Simulation summary

| compound | symmetry | theory | largest atom-resolved magnetic moment [Bohr magnetons] | saturation magnetization [T] | modulus of the electron spin polarization P(E$_F$) [%] | energy gain of the FM state over the most stable alternative spin configuration [meV per magnetic atom] |
|---|---|---|---|---|---|---|
| Co$_3$C$_2$ | Pnma, no. 62 | r2SCAN | 1.05 | 0.00 | 0.00 | -19 |